Calculated properties

Compound  Space group  Case  Theory  Remark  Result
cubic Ge  No. 227  Ti_Ge at the perfect screw dislocation, Burgers vector 1/2⟨110⟩, line along ⟨110⟩, core structure: glide set, reconstructed with a double period, one defect per 16.1 Å of line  r2SCAN meta-GGA  this method missed its lab check in Si; the clean core has a lower form, which was corrected for  binding energy to the dislocation (positive = attractive) at a Fermi level 0.05 eV above the VBM 1.10 eV; binding energy to the dislocation (positive = attractive) at a Fermi level 0.15 eV above the VBM 1.13 eV
amorphous oxide of Ga and Zn in the atomic ratio 1:2  -  Ga atom (bonded to 6 O; 3.99 Å from the defect) at an O vacancy holding one H (charge +1; as H on metal; the missing O was bonded to 2 Ga and 1 Zn; nearest metals Zn at 1.9 Å, Ga at 2.0 Å, Ga at 2.4 Å, Zn at 3.2 Å and Ga at 3.3 Å)  HSE06 on r2SCAN geometries  such values missed their lab check; a learned potential made the glass  ⁷¹Ga C_Q -20.2 MHz
amorphous phase of In-Ga-Zn-O with 1:4:1 cation stoichiometry  -  O atom (neighbours Ga at 1.85 Å (which has 4 O), Ga at 1.95 Å (5 O), In at 2.10 Å (5 O); 2.66 Å from the defect) at an O vacancy (charge 0; the missing O was bonded to 3 In and 1 Ga; nearest metals Ga at 1.6 Å, In at 1.8 Å, In at 2.6 Å, In at 2.7 Å and Ga at 3.2 Å)  r2SCAN meta-GGA  not checked against measurements; a learned potential made the glass; with the core hole its sign may differ  initial-state O 1s core-level shift (CLS) from the mean O binding energy in the defect-free film 0.27 eV; O 1s BE shift (initial state only, same atom, defective minus pristine) 0.55 eV
amorphous InGaZnO4 with a surface OH density of 6.9 nm⁻²  -  band of the symmetric C-H stretch of CH3 bonded to C (2 modes per cell) at the reacting site before the step O-H* + O-SiH2(NEt2)* → (O)2SiH2* + HNEt2 (earlier: SiH2(NEt2)2 binds at O-H and loses NEt2 as HNEt2), 1.2 nm² cell  rev-vdW-DF2  such values missed their lab check in r2SCAN+rVV10; one small patch, and a learned potential made the glass  intensity-weighted mean harmonic frequency 2939 cm^-1
a single Ni adatom on bare wurtzite ZnO(10-10)  -  -  transition-state theory on r2SCAN+rVV10  this method missed its lab check on barriers; the adatom is metastable, as it's lower once it enters or rearranges the surface  adatom hop rate per path along the easy diffusion direction at 25 °C 2.1e+07 s⁻¹; adatom hop rate per path along the easy diffusion direction at 100 °C 2.4e+08 s⁻¹; adatom hop rate per path along the easy diffusion direction at 250 °C 4e+09 s⁻¹; adatom hop rate per path along the easy diffusion direction at 400 °C 1.9e+10 s⁻¹
amorphous Si3N4 with 4.3 NH2 and 4.3 NH per nm²  -  etch step (*N)SiF3 + HF(g) + HF(g) → *NH + HF(g) + SiF4(g) (HF breaking the last Si-N back bond, with a second HF as the proton's relay; once the site has reacted with 2 HF), at a site where one Si atom starts bonded to F at 1.58, F at 1.58, F at 1.58, N at 1.67 Å, 1.16 nm² cell  transition-state theory on RPBE//r2SCAN+rVV10  r2SCAN+rVV10 missed its lab check on barriers; a higher saddle may lie on the way; its edge-sharing tetrahedra may be unusually reactive; one patch of a glass that a learned potential made; one site of one small amorphous model; the surface is metastable, as it has a lower form  log10 of the rate coefficient in s⁻¹ for crossing the activation barrier from the adsorbed state, 25 °C -14.1; log10 of the rate coefficient in s⁻¹ for crossing the activation barrier from the adsorbed state, 250 °C -3.0; log10 of the rate coefficient in s⁻¹ for crossing the activation barrier from the adsorbed state, 600 °C 2.9
interstitial H near the interfaces of ZrO2 over SiO2 on Si(001)  -  1.3 Å into the amorphous SiO2 from interface 1, the upper (001) face of Si against SiO2, bonded to 1 O at charge +1, bonded to 1 Si at charge -1  HISS  one site in one model; its rebonding leaves an atom further out short of a bond; the same calculation in HSE06 missed its lab check  thermodynamic transition level ε(+1/0) relative to the Si valence band maximum 0.67 eV
cubic BN  -  V(N)–Mg(B), in its lowest form at each charge  HSE06 hybrid DFT  not checked against measurements  (+1/0) charge transition level above the VBM 0.99 eV; pressure coefficient of ε(+1/0) − E_V -12 meV/GPa; ∂(E_CBM − ε(+1/0))/∂P 15 meV/GPa